First-principles data

| crystal | case | theory | remark | average bond length of 2-fold coordinated Cl at the surface with the lower vacuum level [Å] | average QTAIM atomic charge of Cl coordinated to 2 cations at the surface with the lower vacuum level [e] | average bond length of 2-fold coordinated O at the surface with the lower vacuum level [Å] | average QTAIM atomic charge of O coordinated to 2 cations at the surface with the lower vacuum level [e] | average bond length of 3-fold coordinated O at the surface with the lower vacuum level [Å] | average QTAIM atomic charge of O coordinated to 3 cations at the surface with the lower vacuum level [e] |
|---|---|---|---|---|---|---|---|---|---|
| isolated slab with 6 metal-atom layers built from bulk P21/c Hf0.5Zr0.5O2 in the (010) orientation | Hf and Zr in alternate planes, with 1 × (O replaced by 2 Cl) on each face per 27 Å² cell | r²SCAN+rVV10 | not checked against measurements | 2.62 | -0.66 | 1.94 | -1.19 | 2.06 | -1.30 |